r²SCAN run on hexagonal Ru5Ni in #187, lattice fixed to that of Ru5Pt finished: ρ0λ along c = 7.892 10⁻¹⁶ Ω m²
GGA-PBEsol run on AgZr in P-3m1 finished: ρ0λ along c = 16.72 10⁻¹⁶ Ω m²
GGA-PBEsol run on trigonal BaLaNi2As2 in #164 finished: ρ0λ along c = 341.7 10⁻¹⁶ Ω m², VRH Poisson's ratio = 0.301, polycrystalline longitudinal sound velocity = 4.410 km/s, transverse sound velocity vt of the polycrystalline aggregate = 2.352 km/s, elastic Debye temperature θD = 281.4 K
GGA-PBEsol run on tetragonal Zn2AgGa in #123 finished: ρ0λ along c = 8.385 10⁻¹⁶ Ω m²
r²SCAN run on tetragonal ZrAuRh in #107 finished: ρ0λ along c = 22.34 10⁻¹⁶ Ω m²
r²SCAN run on tetragonal Y2Si in #140 finished: ρ0λ along c = 14.51 10⁻¹⁶ Ω m²
r²SCAN run on rhombohedral Ti3N2 in #160 finished: ρ0λ along c = 16.39 10⁻¹⁶ Ω m²
r²SCAN run on tetragonal CuY2ScN in #123 finished: ρ0λ along c = 20.14 10⁻¹⁶ Ω m²